[ωB97M-V/SMD//B3LYP-D4 with no outer waters] aqueous [CrO2(O2)(H2O)], roughly trigonal bipyramidal, singlet, ligand bound by 2 O; ligand, in any protonation state: peroxide: HOMO energy = -10.055 eV, LUMO energy (may be a diffuse state) = -1.211 eV, continuum solvation energy = -91.6 kJ/mol, dipole moment = 7.68 D
[ωB97M-V/SMD//B3LYP-D4 with no outer waters] [Co(C3H4N2)(H2O)5]3+ (solvent: water), octahedral, quintet, ligand bound by 1 ring N, protonated at ring N; ligand, in any protonation state: imidazole (remark: a ligand is largely a radical, so the oxidation state is only formal; a species may have a lower form): HOMO energy = -10.788 eV, LUMO energy (may be a diffuse state) = -3.557 eV, continuum solvation energy = -1708.2 kJ/mol, dipole moment (about the center of mass) = 6.52 D
[ωB97M-V/SMD//B3LYP-D4 with no outer waters] aqueous [RuI(H2O)5]²⁺, octahedral, doublet: HOMO energy = -9.218 eV, LUMO energy (may be a diffuse state) = -1.808 eV, continuum solvation energy = -977.1 kJ/mol, dipole moment (about the center of mass) = 17.88 D
[ωB97M-V/SMD//B3LYP-D4 with no outer waters] aqueous [SbF3(OH)]⁻, seesaw, singlet: HOMO energy = -9.734 eV, LUMO energy (may be a diffuse state) = 1.096 eV, continuum solvation energy = -265.4 kJ/mol, dipole moment (about the center of mass) = 5.60 D
[ωB97M-V/SMD//B3LYP-D4 with no outer waters] aqueous-phase [Ge(C2H4NO2)2(OH)2], octahedral, singlet, ligand bound by 2 amine N and 2 carboxyl O; ligand, in any protonation state: glycinate: HOMO energy = -10.419 eV, LUMO energy (may be a diffuse state) = 0.740 eV, continuum solvation energy = -166.9 kJ/mol, dipole moment = 8.98 D
[ωB97M-V/SMD//B3LYP-D4 with no outer waters] [Sn(NH3)5]²⁺ in aqueous solution, roughly square pyramidal, singlet: HOMO energy = -8.542 eV, LUMO energy (may be a diffuse state) = 0.662 eV, continuum solvation energy = -803.2 kJ/mol, dipole moment (about the center of mass) = 7.39 D
[ωB97M-V/SMD//B3LYP-D4 with no outer waters] [Ni(C3H4N2)(H2O)5]²⁺ in aqueous solution, octahedral, triplet, ligand bound by 1 ring N, protonated at ring N; ligand, in any protonation state: imidazole: HOMO energy = -9.342 eV, LUMO energy (may be a diffuse state) = 0.443 eV, continuum solvation energy = -821.0 kJ/mol, dipole moment (about the center of mass) = 2.08 D
[ωB97M-V/SMD//B3LYP-D4 with no outer waters] aqueous [NbOF3(OH)2]²⁻, octahedral, singlet: HOMO energy = -10.337 eV, LUMO energy (may be a diffuse state) = 0.952 eV, continuum solvation energy = -877.4 kJ/mol, dipole moment (about the center of mass) = 3.66 D
[ωB97M-V/SMD//B3LYP-D4 with no outer waters] aqueous [TiF4(H2O)2], octahedral, singlet: HOMO energy = -12.472 eV, LUMO energy (may be a diffuse state) = -0.267 eV, continuum solvation energy = -114.4 kJ/mol, dipole moment = 11.75 D
[ωB97M-V/SMD//B3LYP-D4 with no outer waters] aqueous-phase [Ta(C7H3NO4)(OH)3(H2O)], pentagonal bipyramidal, singlet, ligand bound by 2 carboxyl O and 1 ring N; ligand, in any protonation state: dipicolinate: HOMO energy = -10.377 eV, LUMO energy (may be a diffuse state) = -0.380 eV, continuum solvation energy = -137.4 kJ/mol, dipole moment = 5.33 D
[ωB97M-V/SMD//B3LYP-D4 with no outer waters] aqueous [Ru(C2H4NO2)(H2O)4]²⁺, octahedral, doublet, ligand bound by 1 O on N and 1 carbonyl O, protonated at amide N; ligand, in any protonation state: acetohydroxamate: HOMO energy = -9.401 eV, LUMO energy (may be a diffuse state) = -1.149 eV, continuum solvation energy = -872.2 kJ/mol, dipole moment (about the center of mass) = 6.04 D
[ωB97M-V/SMD//B3LYP-D4 with no outer waters] aqueous-phase [SnCl2(H2O)2], seesaw, singlet: HOMO energy = -9.114 eV, LUMO energy (may be a diffuse state) = 0.665 eV, continuum solvation energy = -104.9 kJ/mol, dipole moment = 10.05 D
[ωB97M-V/SMD//B3LYP-D4 with no outer waters] aqueous-phase [MoCl(OH)3(H2O)2], distorted octahedral, triplet: HOMO energy = -8.620 eV, LUMO energy (may be a diffuse state) = 0.373 eV, continuum solvation energy = -138.4 kJ/mol, dipole moment = 10.26 D
[ωB97M-V/SMD//B3LYP-D4 with no outer waters] aqueous species Ni(C6H12NO4)(H2O)2⁺, octahedral, triplet, ligand bound by 2 alcohol OH, 1 amine N and 1 carboxyl O, protonated at coordinated alcohol O ×2; ligand, in any protonation state: bicinate: HOMO energy = -9.412 eV, LUMO energy (may be a diffuse state) = 0.598 eV, continuum solvation energy = -363.3 kJ/mol, dipole moment (about the center of mass) = 15.04 D
[ωB97M-V/SMD//B3LYP-D4 with no outer waters] aqueous-phase [Al(C2H5O7P2)(H2O)4], octahedral, singlet, ligand bound by 2 phosphoryl O, protonated at alcohol O and phosphoryl O; ligand, in any protonation state: 1-hydroxyethane-1,1-diphosphonate: HOMO energy = -9.635 eV, LUMO energy (may be a diffuse state) = 0.498 eV, continuum solvation energy = -334.8 kJ/mol, dipole moment = 26.26 D
[ωB97M-V/SMD//B3LYP-D4 with no outer waters] aqueous [Pd(C2H3N3)(H2O)3]²⁺, square planar, singlet, ligand bound by 1 ring N, protonated at ring N; ligand, in any protonation state: 1,2,4-triazole: HOMO energy = -10.743 eV, LUMO energy (may be a diffuse state) = -0.774 eV, continuum solvation energy = -852.7 kJ/mol, dipole moment (about the center of mass) = 5.15 D
[ωB97M-V/SMD//B3LYP-D4 with no outer waters] aqueous [Co(C4H5O6)(H2O)4]⁺, octahedral, quartet, ligand bound by 1 alcohol OH and 1 carboxyl O, protonated at alcohol O, carboxyl O and coordinated alcohol O; ligand, in any protonation state: L-tartrate: HOMO energy = -10.140 eV, LUMO energy (may be a diffuse state) = 0.476 eV, continuum solvation energy = -445.2 kJ/mol, dipole moment (about the center of mass) = 22.75 D
[ωB97M-V/SMD//B3LYP-D4 with no outer waters] aqueous-phase [ReO2F3(HF)], distorted octahedral, singlet: HOMO energy = -12.788 eV, LUMO energy (may be a diffuse state) = -1.882 eV, continuum solvation energy = -43.2 kJ/mol, dipole moment = 3.70 D
[ωB97M-V/SMD//B3LYP-D4 with no outer waters] aqueous species Au(NH2OH)(H2O)⁺, linear, singlet, ligand bound by 1 amine N, protonated at O on N; ligand, in any protonation state: hydroxylamine: HOMO energy = -10.120 eV, LUMO energy (may be a diffuse state) = 0.639 eV, continuum solvation energy = -295.7 kJ/mol, dipole moment (about the center of mass) = 4.49 D
[ωB97M-V/SMD//B3LYP-D4 with no outer waters] [Cu(C3H2O4)(OH)(H2O)2]⁻ in aqueous solution, square pyramidal, doublet, ligand bound by 2 carboxyl O; ligand, in any protonation state: malonate: HOMO energy = -9.488 eV, LUMO energy (may be a diffuse state) = 0.135 eV, continuum solvation energy = -334.0 kJ/mol, dipole moment (about the center of mass) = 8.73 D
[ωB97M-V/SMD//B3LYP-D4 with no outer waters] aqueous species Fe(NH3)3(OH)(H2O)⁺, trigonal bipyramidal, quintet: HOMO energy = -8.151 eV, LUMO energy (may be a diffuse state) = 0.640 eV, continuum solvation energy = -307.0 kJ/mol, dipole moment (about the center of mass) = 8.35 D
[ωB97M-V/SMD//B3LYP-D4 with no outer waters] aqueous [Al(C2H3O2)3(H2O)3], octahedral, singlet, ligand bound by 3 carboxyl O; ligand, in any protonation state: acetate: HOMO energy = -10.514 eV, LUMO energy (may be a diffuse state) = 0.584 eV, continuum solvation energy = -88.6 kJ/mol, dipole moment = 2.59 D
[ωB97M-V/SMD//B3LYP-D4 with no outer waters] aqueous species Pt(C2H3O2)(H2O)3⁺, square planar, singlet, ligand bound by 1 carboxyl O; ligand, in any protonation state: acetate: HOMO energy = -9.941 eV, LUMO energy (may be a diffuse state) = 0.452 eV, continuum solvation energy = -319.8 kJ/mol, dipole moment (about the center of mass) = 10.15 D